| Crystal | Space group | Case | Theory | Result |
|---|---|---|---|---|
| SrB2PtO6 | R-3 | +1% isotropic strain within the (11-20) plane | DFT (LDA) | calculated min. direct gap 2.331 eV |
| Hf2SnS2Se4 | P3m1 | - | HISS | calculated min. direct gap 2.369 eV |
| RhGaS | Pmn21 | - | DFT (r2SCAN) | calculated min. direct gap 0.715 eV |
| LiSrP | P4/nmm | - | HISS+SOC | calculated min. direct gap 1.807 eV; harmonic average of the effective mass of holes over crystal directions 0.387 m₀; Voigt–Reuss–Hill shear modulus 35.04 GPa; Hill Young's modulus EH 84.80 GPa; C11 104.9 GPa; C12 19.82 GPa |
| ScLu2AlO6 | C2/m | in the unit cell of ScIn2AlO6 | DD-r²SCANH | calculated min. direct gap 6.561 eV |
| Rb3VO4 (rubidium orthovanadate) | I-42m | - | MN12-L | calculated min. direct gap 2.592 eV |
| Ba4SbBiO | I4mm | - | hybrid DFT (HSE06) | calculated min. direct gap 1.142 eV; harmonic average of the effective mass of holes over crystal directions 0.267 m₀; Voigt–Reuss–Hill shear modulus 20.03 GPa; Hill Young's modulus EH 49.86 GPa; C11 63.25 GPa; C12 21.65 GPa |
| KY2F7 | Cmmm | on the lattice of KSc2F7 | r²SCAN+D3(BJ)-ATM | calculated min. direct gap 7.067 eV |